Computed values

Task: estimate the DFT (r2SCAN) result for tetragonal Sc-Pd-Ga compound Sc2PdGa [P4/mmm, tetragonal].
Answer: computed band gap E_g 0.00 eV